Calculated properties

- Mo2Zn3O9 in #11, substitutional bismuth impurity at the zinc site (site 2 of 3), 1/6 substitution: LDA (remark: doubtful: it includes the strain energy of another functional's geometry) substitution energy 3.1 eV
- mullite-type Fe4Bi2O9, substitutional chlorine impurity at the oxygen site (site 1 of 4), 1/18 substitution: PBEsol (remark: not the ground state; doubtful) substitution energy 1.0 eV
- Mg5IrPd4 in P4/mmm, Pt substituting for Ir, 1 in 4: HSE06 substitution energy -1.2 eV
- manganese selenide in #119, substitutional copper impurity at the manganese site, 1/16 substitution: AM05 (remark: doubtful: it includes the strain energy of another functional's geometry) substitution energy 0.6 eV
- rhombohedral sodium niobate in #161, substitutional mercury impurity at the sodium site, 1/8 substitution: r2SCAN substitution energy 4.6 eV
- red lead in #55, substitutional palladium impurity at the lead site (site 1 of 2), 1/12 substitution: r2SCAN+rVV10 substitution energy 1.6 eV
- zinc telluride in #181, substitutional gold impurity at the zinc site, 1/12 substitution: HSE06 (remark: doubtful: it includes the strain energy of another functional's geometry) substitution energy 1.4 eV
- Zr5Co2Ga in I4/mcm, Al substituting for Ga, 1 in 4: r2SCAN+rVV10 substitution energy 0.6 eV
- AuLiP2 in #9, substitutional palladium impurity at the gold site, 1/10 substitution: PBEsol substitution energy 0.2 eV
- ZnPd7As2Te2 in #12, substitutional platinum impurity at the palladium site (6-fold site), 1/28 substitution: PET-OMat-S (machine-learned potential) substitution energy 0.0 eV
- bismuth disulfide in #12, substitutional antimony impurity at the bismuth site (site 1 of 2), 1/12 substitution: r2SCAN+D3(BJ) substitution energy 0.4 eV
- ZnRuCa in #12, substitutional zirconium impurity at the calcium site, 1/12 substitution: r2SCAN substitution energy -0.1 eV
- B2 RhAl in Pm-3m, Sb substituting for Al, 1 in 16: WC (remark: doubtful: it includes the strain energy of another functional's geometry) substitution energy 3.3 eV
- ordered Ge0.75Si0.25 in #25, substitutional indium impurity at the germanium site (next to 4 Ge), 1/24 substitution: MACE-MPA-0 (machine-learned potential) substitution energy 0.7 eV
- NaCaVO4 in Cmcm, Mo substituting for V, 1 in 4: SCAN+rVV10 (remark: doubtful: it includes the strain energy of another functional's geometry) substitution energy 3.2 eV
- A15 InNb3, substitutional nickel impurity at the indium site, 1/8 substitution: PBEsol substitution energy 0.0 eV
- SrLaIr in P3m1, Ce substituting for La, 1 in 9: r2SCAN substitution energy 0.2 eV
- monoclinic arsenic triselenide in #14, substitutional lead impurity at the arsenic site (site 2 of 2), 1/16 substitution: HSE06+D3(BJ) (remark: doubtful: it includes the strain energy of another functional's geometry) substitution energy 0.4 eV
- Al2Au4Mn in #139, substitutional magnesium impurity at the manganese site, 1/4 substitution: PBEsol substitution energy -0.7 eV
- 2H-copper aluminum oxide, substitutional indium impurity at the aluminum site, 1/18 substitution: PET-OMat-S (machine-learned potential) substitution energy 4.9 eV
- Pd5ZnP in P4/mmm, Cl substituting for P, 1 in 4: HSE06 substitution energy 3.3 eV
- CuAu-ordered copper indium sulfide in #115, substitutional lithium impurity at the copper site, 1/8 substitution: r2SCAN substitution energy -1.9 eV
- Ta3Ti3Ge4 in #5, substitutional silicon impurity at the germanium site (site 2 of 3), 1/12 substitution: r2SCAN+SOC (remark: doubtful: it includes the strain energy of another functional's geometry) substitution energy -0.5 eV
- 1T-tin diselenide in #164, substitutional bismuth impurity at the selenium site, 1/18 substitution: MS-B86bl (remark: doubtful: it includes the strain energy of another functional's geometry) substitution energy 1.6 eV